DFT results

With PBE0-D3(BJ)//ωB97X-D3(BJ), we obtain for gaseous Mo(NtBu)2H (name: bis(tert-butylimido)hydridomolybdenum) (remark: not checked against measurements; a ground state's spin is unsure) an EA_ad of 1.28 eV and a vertical detachment energy (VDE) of the anion of 1.82 eV.
Calculations on a Ga atom (bonded to 4 O; 3.60 Å from the defect) at an O vacancy holding two H (charge +2; as one H on metal and a hydroxyl; the missing O was bonded to 2 Ga and 1 Zn; nearest metals Ga at 1.7 Å, Ga at 2.1 Å, Zn at 2.2 Å, Zn at 3.3 Å and Zn at 3.5 Å) in amorphous Ga-Zn-O with Ga:Zn = 1:1 with HSE06 on r²SCAN geometries (remark: such values missed their lab check; a learned potential made the glass) yield a ⁷¹Ga quadrupole coupling C_Q (eQV_zz/h) of 13.1 MHz.
Calculations on MoCl5 adsorbed on a full inhibitor layer of acetic acid (bound by AcOH + OH* → C2H3O2* + H2O; 3.9 per nm²), less one molecule per cell, on amorphous Ta2O5 with 4.7 OH per 100 Å² of surface (1.27 nm² cell, gas at 10 Pa) with transition-state theory on r²SCAN+rVV10 (remark: not checked against measurements; one patch of a glass that a learned potential made; the slab has a lower form; with estimated vibrations) yield a base-10 logarithm of the equilibrium fractional coverage of the intact adsorbate at 400 °C, without reactions of -0.4.
With r2SCAN, we obtain for InP (F-43m) (in shear on (111) along [1-10], other stresses relaxed) a change in volume when sheared to 21% strain of -1.5 %, a change in volume when sheared to 24.5% strain of -2.1 %, a change in volume when sheared to 28% strain of -2.9 %, a change in volume when sheared to 31.5% strain of -3.7 %, a change in volume when sheared to 35% strain of -4.8 % and a change in volume when sheared to 38.5% strain of -6.0 %.
Calculations on the reaction Al(CH3)2(Cp)* → Al(CH3)(Cp)* + CH3* on Al-terminated γ-TiAl(110) with optB88-vdW//rev-vdW-DF2 (remark: the same calculation in rev-vdW-DF2 missed its lab check; the saddle has no imaginary mode on a rigid slab; the top lies below the separated reactants or products) yield a reaction barrier measured from the adsorbed reactant of -0.01 eV and a transition-state level on the energy profile, with the gas-phase reactant as zero of -1.10 eV.
With RPBE on rescaled rev-vdW-DF2 geometries, we obtain for substitutional Zn on one Si site 0.4 Å below the Si-terminated TaSi2(10-12) surface (remark: the same calculation in rev-vdW-DF2 missed its lab check on pure metals) an energy to replace one silicon atom with zinc using the elemental solids as reservoirs of 0.60 eV and a ΔE_seg (this site minus the equivalent site at 4.2 Å depth) of -0.45 eV.
With PBEsol ΔSCF on r²SCAN geometries, we obtain for the Al_Si–S_O complex in quartz (silicon(IV) oxide) (#154) (charge +1, atom: O with 1 Si at 1.73 Å, 1 S at 1.79 Å and 1 Al at 1.87 Å, 1.2 Å from the defect) (remark: such values missed their lab check) a binding-energy shift of the O 1s photoemission peak from its position in the defect-free material of 2.24 eV.
Calculations on the gas-phase dissociative ionization e⁻ + SbH2Ph → SbHPh⁺ + H + 2 e⁻ with PBE0-D3(BJ)//ωB97X-D3(BJ) (remark: not checked against measurements) yield a minimum energy thermochemically required for the reaction at 0 K of 10.02 eV.
Calculations on the N_Al defect in aluminium nitride (charge -3, spin 1/2, about C1 symmetry, nucleus: N with 4 Al at 1.80 to 2.10 Å, 2.83 Å from the atom with the most spin) with DD-PBE0 on HSE06 geometries yield a ¹⁴N isotropic hyperfine coupling constant of 4.09 MHz, a dipolar hyperfine coupling T of ¹⁴N (A∥ = A_iso + 2T) of 1.04 MHz, a ¹⁴N quadrupole coupling constant e²qQ/h of -0.60 MHz and an integrated spin magnetization in the atom's Voronoi volume of 0.018 electrons.
Calculations on an O atom (bonded to 3 Ga; 2.81 Å from the defect) at interstitial H (charge -1; as H on metal; nearest metals Ga at 1.6 Å, Ga at 2.1 Å, Ga at 3.0 Å, Ga at 3.1 Å and Zn at 3.3 Å) in amorphous Ga-Zn-O with Ga:Zn = 5:1 with r2SCAN (remark: not checked against measurements; a learned potential made the glass; usually not the lowest form at this charge; includes a lasting rearrangement of the glass; without the cell's charged background, about 0.2 eV higher per unit of positive charge; with the core hole its sign may differ) yield an O 1s binding energy shift without final-state effects, relative to the O average in the defect-free film of 0.48 eV and an initial-state contribution to the O 1s binding energy shift, referenced to the same atom with no defect present of -0.05 eV.
With r²SCAN-D4//ωB97X-D3(BJ), we obtain for dissociative electron attachment to gas-phase MoBr2(CO)4 producing MoBr2(CO)3⁻ and CO (remark: not checked against measurements) a minimum energy thermochemically required for the reaction at 0 K of -2.28 eV.
Calculations on gaseous Si(OMe)3 (name: trimethoxosilicon) with ωB97M-V//ωB97X-D3(BJ) yield a ΔE_relax (cation, neutral geometry → cation geometry) of -1.63 eV and a change in anion energy upon geometry optimization from the neutral structure of -0.88 eV.
Calculations on the Σ19 (116)[1-10] symmetric tilt grain boundary in fcc Rh with r2SCAN (remark: not checked against measurements) yield a work of separation of 4.20 J/m².
Calculations on AlH(N(CH3)2)* dissociation to Al(N(CH3)2)* and H* on the Mo(110) surface with RPBE//rev-vdW-DF2 (remark: this method puts whole depositions too far uphill; a bond is so stretched that an adsorbate may be little more than its pieces) yield a reaction energy at infinite separation of the adsorbed species of -0.25 eV.
With ωB97X-D3(BJ), we obtain for the reactant complex of the gas-phase protolysis Ir(acac)(cod) + HI → Ir(cod)I + Hacac (singlet; Hacac: acetylacetone (enol), acac: acetylacetonate, cod: 1,5-cyclooctadiene) a S − ΣS(free reactants) at 298 K, 1 bar of -144.6 J/(mol K), an iridium–hydrogen interatomic distance for the additional bond joining the reactants of 1.84 Å, a MBO(Ir–H) for the additional bond between reactants 1 and 2 of 0.30 and a Hirshfeld fragment charge (first reactant) of 0.18 e.
Calculations on the etch step (*Ge)SiCl3 → *GeCl + SiCl2(g) (SiCl2 leaving; once the site has reacted with 2 Cl2; Ge in place of two of the site's Si neighbours) on Si(100)-(2×1) slab fully Cl-capped at the dimers, one Cl per dimer atom (1.18 nm² cell) with r²SCAN+rVV10 (remark: this method missed its lab check on desorption; includes the strain of a crowded layer) yield an E_rxn to the isolated products of 1.24 eV and a product desorption energy of 0.20 eV.
Calculations on the N_i defect in cubic boron monoarsenide (#216) (charge -1, no free-carrier scattering, 1e20 defects/cm³) with r²SCAN + T-matrix and Boltzmann transport (remark: this method missed its lab check on dopants that give free carriers; rough, as an atom is too loosely held to be harmonic) yield an average phonon-defect relaxation rate 1/τ at 1.5 THz, force-constant change only of 0.089 ns⁻¹, an average phonon-defect relaxation rate 1/τ at 2 THz, force-constant change only of 0.67 ns⁻¹, an average phonon-defect relaxation rate 1/τ at 3 THz, force-constant change only of 37 ns⁻¹, an average phonon-defect relaxation rate 1/τ at 4 THz, force-constant change only of 30 ns⁻¹, an average phonon-defect relaxation rate 1/τ at 6 THz, force-constant change only of 43 ns⁻¹ and an average phonon-defect relaxation rate 1/τ at 8 THz, force-constant change only of 32 ns⁻¹.
Calculations on an O atom (bonded to 2 In and 1 Ga at 1.85 to 2.17 Å) in amorphous In-Ga-Zn oxide (In:Ga:Zn = 1:4:1) (defect-free, quenched sample 1) with r2SCAN (remark: such values missed their lab check; a learned potential made the glass) yield a ¹⁷O quadrupolar coupling constant C_Q of 5.91 MHz and an asymmetry ηQ of the quadrupole coupling tensor of 0.49.
With r2SCAN, we obtain for ZrO2 (polar orthorhombic, Pca2_1) co-doped with Gd on 6.25% and Sc on 6.25% of cation sites, with charge-compensating vacancies on 3.12% of the O sublattice (stress-free, one quasi-random Zr28Gd2Sc2O62 cell) (remark: not checked against measurements; a more distorted form of the stress-free polar phase is lower) a ⟨ε∞⟩ of 4.90.
With ωB97M-V//ωB97X-D3(BJ), we obtain for gaseous IrOBr4⁺ (rearranged, cation of: tetrabromooxoiridium) a lowest-energy spin multiplicity of 1.
With optB88-vdW//rev-vdW-DF2, we obtain for H2(ads) + Cl(ads) → HCl(ads) + H(ads) on Si-terminated CoSi2(111) (remark: not checked against measurements) a reaction energy at infinite separation of the adsorbed species of 0.46 eV.
Calculations on the Ge_N defect in β-trisilicon tetranitride (#176) (charge -1, on the N site with 3 Si at 1.73 to 1.74 Å, atom: N with 3 Si at 1.69 to 1.77 Å, 2.8 Å from the defect) with r²SCAN ΔSCF (remark: such values missed their lab check) yield a N 1s XPS chemical shift vs. the equivalent site in the defect-free crystal of -1.11 eV, a N 1s BE shift referenced to the mean over N sites in the pristine host of -1.01 eV, a N 1s initial-state CLS vs. the equivalent site in defect-free bulk of -0.93 eV and a final-state contribution to the N 1s core-level shift relative to the same site in the perfect crystal of -0.18 eV.
With scalar-relativistic r²SCAN, we obtain for an isolated pair of neutral B and Ti atoms (lowest electronic state found, spin-unrestricted) a mean-square total spin ⟨S²⟩ at a distance of 1.4 Å of 0.75, a mean-square total spin ⟨S²⟩ at a distance of 1.5 Å of 0.76 and a mean-square total spin ⟨S²⟩ at a distance of 1.6 Å of 0.77.
Calculations on iPr-dad adsorbed on Co/Si-terminated CoSi(100) (iPr-dad: 1,4-diisopropyl-1,4-diazabutadiene) with detailed balance with unit sticking on r²SCAN+rVV10//rev-vdW-DF2 (remark: the same calculation in rev-vdW-DF2 missed its lab check on binding energies; the energy of spin polarization is rev-vdW-DF2's; the slab's lower magnetic state isn't used) yield a lg(k_des/s⁻¹) at T = 200 °C of -13.2, a lg(k_des/s⁻¹) at T = 300 °C of -7.4 and a lg(k_des/s⁻¹) at T = 400 °C of -3.4.
Calculations on LiAg (I41/amd) (r2SCAN structure) with HSE06 (remark: the lattice has imaginary phonons at 295 K in one or more functionals) yield a ρ₀λ product along a (constant mean free path approximation) of 10.5 ×10⁻¹⁶ Ω m², a resistivity–mean free path product for transport along c, constant-λ approximation of 10.7 ×10⁻¹⁶ Ω m² and a ρλ (constant λ, from direction-averaged σ) of 10.6 ×10⁻¹⁶ Ω m².
With PBEsol (partly with r²SCAN force constants) + T-matrix and Boltzmann transport, we obtain for the C_Ga defect in gallium monoarsenide (neutral, 1 unpaired electron, 1e20 defects/cm³) (remark: the same calculation in r2SCAN missed its lab check; leaves out scattering by the defect's spin or reorientation; the change in the bonds probably reaches beyond the atoms calculated; from a small supercell, whose images affect the defect strongly) an average phonon-defect relaxation rate 1/τ at 0.5 THz, force-constant change only of 0.023 ns⁻¹, an average phonon-defect relaxation rate 1/τ at 1 THz, force-constant change only of 0.43 ns⁻¹, an average phonon-defect relaxation rate 1/τ at 1.5 THz, force-constant change only of 4.4 ns⁻¹, an average phonon-defect relaxation rate 1/τ at 2 THz, force-constant change only of 25 ns⁻¹, an average phonon-defect relaxation rate 1/τ at 3 THz, force-constant change only of 49 ns⁻¹ and an average phonon-defect relaxation rate 1/τ at 4 THz, force-constant change only of 12 ns⁻¹.
Calculations on the gas-phase ion-pair formation e⁻ + PH(OH) → P(OH)⁺ + H⁻ + e⁻ with CCSD(T)//ωB97X-D3(BJ) (remark: not checked against measurements) yield a minimum energy thermochemically required for the reaction at 0 K of 10.82 eV.
Calculations on the Sc_Hf–H_i complex in monoclinic hafnium zirconate (#7) (polar orthorhombic phase, Hf and Zr in alternate (001) planes, charge -2, C1 symmetry, local vibrational mode: the 3rd highest of 3) with r2SCAN yield a harmonic frequency shift on replacing the defect's hydrogen with deuterium of -266.5 1/cm and a harmonic frequency ratio r = ω(H)/ω(D) for deuterium substitution of the defect's hydrogen of 1.324.
With PBEsol on HSE06 geometries, we obtain for the F_O–Vac_Ge complex in rutile germanium(IV) oxide (charge -2, spin 1/2, about Cs symmetry, nucleus: Ge with 6 O at 1.77 to 1.95 Å, 3.36 Å from the atom with the most spin, mean of 2 alike) an e²qQ/h of ⁷³Ge of 41.9 MHz and an integrated spin magnetization in the atom's Voronoi volume of -0.001 electrons.
Calculations on the aqueous oxidation of the Si-H bond of Si(SiH3)3-H (a cluster model of silicon) by H2O2 with F⁻ (3 further explicit waters, etchant at 1 mol/L, its parts already together, multistep oxidation) with ωB97M-V/SMD//B3LYP-D4 (remark: this method missed its lab check) yield a Gibbs free energy of the reactant complex relative to the separated reactants at 25 °C of 23.6 kJ/mol, a Gibbs energy of activation Δ‡G for TS1 measured from the isolated reactants (formation of the Si-F bond, 25 °C) of 70.2 kJ/mol, a Gibbs free energy of the intermediate (adduct) relative to the separated reactants at 25 °C of 50.5 kJ/mol, a G_rel of TS2 (H–O formation + Si–H scission + O–O scission + H transfer, 25 °C, zero at isolated reactants) of 127.4 kJ/mol and a Gibbs free energy of the product complex relative to the separated reactants at 25 °C of -380.1 kJ/mol.
With LAK on r²SCAN geometries, we obtain for an O atom (bonded to 3 In and 1 Zn at 1.97 to 2.26 Å) in amorphous phase of In-Ga-Zn-O with 2:1:1 cation stoichiometry (defect-free, quenched sample 3) (remark: such values missed their lab check; a learned potential made the glass) a ¹⁷O quadrupolar coupling constant C_Q of 1.77 MHz.
With scalar-relativistic r²SCAN, we obtain for the Mg–Tc pair (neutral atoms, isolated) (lowest electronic state found, the interaction energy over the bare nuclei's repulsion) (remark: not checked against measurements) a screening function at an interatomic distance of 0.5 Å of 0.0684, a screening function at an interatomic distance of 0.6 Å of 0.0456, a screening function at an interatomic distance of 0.7 Å of 0.0321 and a screening function at an interatomic distance of 0.8 Å of 0.0235.